Simulation summary

With r2SCAN+U+rVV10, we obtain for Rb3Mo2Br9 (P63/mmc) an electron DOS effective mass of 3.2 mₑ, a conduction-band effective DOS at room temperature of 1.5e+20 cm⁻³, a CB1–CB2 separation within the CBM spin channel of 0.00 eV, a valence-band hole effective mass of 5.0 mₑ, a mh* (DOS) of 7.0 mₑ and a valence band effective density of states Nv at room temperature of 4.6e+20 cm⁻³.